crystal; symmetry; system; method; remark; result
Li2TlMnBr6; P-1; -; DFT (PBEsol); -; average volume per atom 28.3 A^3/atom
HHfISe; R3m; -; PBE0-1/3; -; calculated electronic band gap 3.65 eV
Hf6In5Sb; Cmmm; (010) surface, 13.2 Å film; AM05; doubtful: it includes the strain energy of another functional's geometry; surface energy γ 1.47 J m-2
O₇Si₂V₂; Fd-3m; F on the O site (next to 4 V), 1/28 substitution; SOGGA11; doubtful: it includes the strain energy of another functional's geometry; ΔE_sub 1.28 eV
Co₂NbNi; R-3m; -; DFT (PBEsol); -; average volume per atom 11.7 A^3/atom
AlF₇MgNa₂; Imma; Cl on the F site (next to 1 Al), 1/28 substitution; HSE06 hybrid DFT; -; "calculated largest gap near E_F 7.505 eV; calculated occupied-unoccupied gap 7.505 eV"
CrTe₄Ti₂; -; slab model of the (110) surface, around 7 Å in thickness, indices relative to the ordered structure's axes; DFT (PBEsol); -; "average DOS within approximately ±0.2 eV of the Fermi level 0.685 states/eV per atom; spin polarisation near the Fermi level -14.99 %; highest spin moment of any atom 3.349 μ_B"
Co₄NbRh; F-43m; Cu on the Co site, 1/16 substitution; r2SCAN meta-GGA; -; "average DOS within approximately ±0.4 eV of the Fermi level 0.944 states/eV per atom; spin polarisation near the Fermi level -56.00 %; total spin magnetic moment of the cell 26.39 μ_B; highest spin moment of any atom 1.903 μ_B"
In2SiS; P-4m2; -; DFT (PBEsol); -; bulk modulus B_0 53 GPa
S₄Se₄Sn₃W; R3m; Cl on the S site (next to 3 Sn), 1/8 substitution; LDA+SOC; doubtful: the average over energy may be far from the value at the Fermi level itself, and can even change the other way; average DOS within approximately ±0.4 eV of the Fermi level 0.369 states/eV per atom
CrIrNi; P21/m; (010) surface, 4.2 Å film; r2SCAN meta-GGA; -; "average nearest-neighbor distance ⟨d_NN⟩ 2.396 angstrom; vertical distance between the film's topmost and bottommost nuclei 2.030 angstrom; min. internuclear distance 2.283 angstrom"
IrLa₈Pt₂Ru; P2/m; neutral antisite Ru on the Pt sublattice, 24-atom supercell, referenced to the pure elements; optB88-vdW; doubtful: it includes the strain energy of another functional's geometry; defect formation energy 1.35 eV